* baddeleyite-type hafnium oxide, pair made of the H interstitial and S replacing O, 3-coordinate O site, mean O–Hf bond length 2.08 Å, spin-only moments 1 μB (charge 0) and 0 μB (charge -1): HSE06 hybrid DFT (remark: one charge is never the lowest (negative U); the host also self-traps holes; such energies were too low in their lab check) vertical emission energy for radiative hole capture at charge state -1 1.28 eV, vertical optical ionization energy, hole to the valence band, initial charge state 0 4.71 eV
* cassiterite (tin dioxide), Co replacing Sn, overall spin moment 2 μB when the defect charge is +1, 1 μB when it is 0: HSE06 hybrid DFT (remark: the spin is unsure; such energies were too low in their lab check) vertical optical emission energy, conduction band to defect, charge +1 before capture 2.15 eV, vertical optical ionization energy, hole to the valence band, initial charge state +1 0.71 eV
* IGZO (InGaZnO4) in P2/m, pair made of Zn on the Ga site and Ga on the Zn site, no cation disorder, net spin moment 1 μB in charge state +1 and 0 μB in charge state 0, charge state +1 being a metastable configuration: HSE06 hybrid DFT (remark: such energies were too low in their lab check) vertical optical emission energy, conduction band to defect, charge +1 before capture 1.80 eV, vertical optical ionization energy, hole to the valence band, initial charge state +1 1.22 eV
* monoclinic gallium oxide, vanadium replacing Ga, Ga site with 4 O ligands, mean bond length 1.84 Å, net spin moment 0 μB when the charge is +2 and 1 μB when it is +1, metastable geometry at charge +1: DD-r2SCAN (remark: the host also self-traps holes; such values missed their lab check) vertical emission energy for radiative hole capture at charge state +1 0.99 eV, vertical optical ionization energy, hole to the valence band, initial charge state +2 3.77 eV